Calculated properties

Crystal  System  Theory  Remark  2nd highest harmonic vibrational frequency of the guest (sheet fixed) [cm-1]  Fixed-sheet ν̃_harm of the 3rd highest guest mode [cm-1]
one Br atom on free-standing graphene with a single C vacancy whose 3 rim atoms are replaced by N  at the point of landing  r²SCAN+rVV10  within the noise  77  72